Calculations on Pb5Ti6O15(SeO3)2 (R-3m) with HSE06, on the structure from r2SCAN yield a high-frequency dielectric constant (HSE06) of 5.60.

Calculations on NaScTe2 (R-3m) with r2SCAN+rVV10 yield a volume of 28.4 Å3/atom.

With r2SCAN+rVV10, we obtain for SrAs3 (strontium triarsenide) (C2/m) (remark: only rough, in a semimetal) a principal plasma energy ratio ħω_p,mid/ħω_p,max of 0.66.

Calculations on ZrOF2·3H2O (Cmcm) with r2SCAN+rVV10 (remark: without LO-TO splitting) yield a highest Γ-point phonon frequency of 3688 1/cm.

Calculations on ZnSb2O3Cl2 (Pnma) with r2SCAN+D4 yield a theoretical density of 4.64 g/cc and an energy relative to the most stable decomposition products of -23 meV per atom.

Calculations on CsTlTeO3 (P2_1/c) with r2SCAN+rVV10 yield a pressure coefficient of the mean refractive index of 57.09 10⁻³ per GPa, a maximum acousto-optical figure of merit n⁶p²/(ρv³) for longitudinal sound waves of 162.45 10⁻¹⁵ s³/kg and a largest Brillouin scattering figure of merit n⁷p²/ρv of 1024.8 10⁻⁹ m² s/kg.

With r2SCAN, static, by perturbation theory, we obtain for ferroelectric potassium dihydrogen phosphate a static Kurtz–Perry effective NLO coefficient dKP of 0.35 pm/V and a maximum static SHG coefficient for parallel polarizations of 0.57 pm/V.

With DFT-r2SCAN, we obtain for BiScO3 (bismuth scandate) (R3c) (remark: without LO-TO splitting) a highest Γ-point phonon frequency of 668 1/cm.

Calculations on SbSCl (antimony sulfochloride) (Pm) with r2SCAN with spin-orbit coupling yield a r2SCAN spin splitting at the valence band maximum of 3 meV, a Rashba parameter at the VBM (r2SCAN) of 0.06 eV Å, a single-axis spin fraction at the valence band edge in r²SCAN of 89 %, an overall uniaxial spin fraction at the valence band maximum in r²SCAN of 89 % and a r2SCAN spin splitting at the conduction band minimum of 200 meV.

With DFT-r2SCAN, we obtain for LiPt2In4 (P4/mmm) a magnetic moment per atom of 0.00 μB/atom.

Calculations on Hf5Si3 (P63/mcm) with DFT-r2SCAN yield a √⟨v_F²⟩ of 4.25 10⁵ m/s.

Calculations on LiNdTi2O6 (Pmc2_1) with r2SCAN, of the electrons alone, at long wavelengths yield a refractive index of 2.270 and a refractive index anisotropy (Δn) of 0.093.

With anisotropic Eliashberg theory in PBEsol, we obtain for LaBeSi (P-6m2) a Tc obtained by solving the anisotropic Eliashberg equations of 6.9 K.

With DFT (LDA), we obtain for LuRu (Pm-3m) a heat of formation of -0.40 eV/atom.

Calculations on BaCuP (P6_3/mmc) with DFT-PBEsol yield a ρ(300 K) for 8 nm × 8 nm wire of 83.4 uOhm cm.

Calculations on Hf3CdC (Pm-3m) with DFT-PBE yield a theoretical density of 11.91 g/cc, an energy relative to the most stable decomposition products of 39 meV per atom, an E_coh of 5.97 eV/atom and a DOS at EF of 0.48 per eV per atom.